Simulation summary

Crystal	System	Method	Remark	Bond dissociation energy at 0 K [eV]
the gas-phase dissociation Rh(acac)3 → Rh(acac)2 + acac	acac: acetylacetonato	r2SCAN-D4//ωB97X-D3(BJ)	not checked against measurements	3.23